DFT-PBEsol gives randomly distributed substitutional Mg on Ta sites in cubic tantalum metal (space group Im3̄m) (concentration of 3.0 per 100 host sites) a shortest Mg–Mg distance of 2.83 Å, a minimum Mg–Ta nearest-neighbor distance of 2.87 Å and a shortest Ta–Ta distance of 2.75 Å.
PBEsol on HSE06 geometries gives a H interstitial complexed with N replacing O (Hᵢ–N_O) in theta-aluminium oxide (space group C2/m) (charge -1, spin 1/2, on the O site with 3 Al at a mean 1.83 Å, about Cs symmetry, nucleus: Al with 6 O at 1.82 to 2.01 Å, 4.1 Å from the atom with the most spin, mean of 2 alike) (remark: this charge is never the stable one; the isotropic part lacks core polarization) an isotropic ²⁷Al HFCC of 53.0 MHz and a b(²⁷Al) = (A∥ − A_iso)/2 of 0.95 MHz.